Simulation summary

We ran hybrid DFT (HSE06) on C incorporated on the O sublattice neighboring a Cu interstitial defect in corundum (Al2O3) (charge +1, spin 1, about C1 symmetry, nucleus: Al with 5 O at 1.84 to 2.04 Å and 1 C at 2.02 Å, 2.02 Å from the atom with the most spin) (remark: the isotropic part lacks core polarization) and found that its ²⁷Al Fermi contact coupling A_iso is 16.4 MHz and its axial part b of the aluminum-27 hyperfine interaction (A∥ = A_iso + 2b) is 2.86 MHz.

When B incorporated on the Al sublattice neighboring a N vacancy defect in Al1 N1 (charge 0, spin 1/2, about Cs symmetry, nucleus: Al with 4 N at 1.88 to 1.94 Å, 3.01 Å from the atom with the most spin) is calculated with DD-PBE0 on HSE06 geometries (remark: the isotropic part lacks core polarization), the ²⁷Al Fermi contact coupling A_iso is 15.9 MHz and the axial part b of the aluminum-27 hyperfine interaction (A∥ = A_iso + 2b) is 0.91 MHz.